First-principles data

According to r2SCAN, orthorhombic TaWSi₄ in F222, No. 22 has a formation enthalpy of -0.34 eV atom⁻¹. At the LDA level, tetragonal DyCu₂Si₂ in I4/mmm, No. 139 (remark: 4f moments left out) shows a net spin moment of 0.00 μ_B/atom. At the DD-RSH-CAM with spin-orbit coupling level, orthorhombic Ca₅Sb₃F in Pnma, No. 62 shows a calculated bandgap of 1.64 eV. According to our DFT code (LDA), a 2:1 CN:I mixed monolayer on the silicon face of cubic (3C) SiC(111) strained by −0.5% has a grafting energy (ΔE_graft) of 0.194 eV per site, a depth of the valence band maximum below the vacuum level of 8.61 eV and an electron affinity of 7.33 eV. At the r²SCAN+rVV10 level, hexagonal Al₃BC(0001) in P6₃/mmc, No. 194 (remark: may be polar) shows a surface formation energy of 1.98 J/m^2. At the VASP (PBEsol, Makov-Payne) level, fourfold vacancy in HfO2 at Δμ(O) = −2 eV shows a thermal depth of the first trapped electron of 1.83 eV, a structural relaxation energy associated with the first electron of 1.11 eV, a vertical trap depth of the first electron of 2.94 eV and a binding energy of 0.000 eV. According to our DFT code (PBEsol), Si: the Si(001) surface with 1 Ge, 1 P and 3 H added, structure 0a6e70 has an E − E_initial of 0.46 eV. At the r²SCAN+rVV10 level, hexagonal BiCuSe₂(0001) in P6₃mc, No. 186 (remark: may be polar) shows a surface formation energy of 0.34 J/m^2.